Computed values

Si dangling bond (backed by two Si and one O) with added F near the interface of HfO2/nitrided SiO2 on Si(001), distance from interface 1 0.4 Å, within Si, upper (001) face adjoining SiO2; HSE06 hybrid DFT (remark: one site in one model; the site was built around H, so may be tight; a lower structure may be missing; not checked against measurements); binding energy (positive if bound) relative to interstitial F 6.5 Å into the Si (Fermi level at the VBM of Si) 2.53 eV; binding energy (positive if bound) relative to interstitial F 6.5 Å into the Si (Fermi level at mid-gap of Si) 3.38 eV; binding energy (positive if bound) relative to interstitial F 6.5 Å into the Si (Fermi level at the CBM of Si) 3.41 eV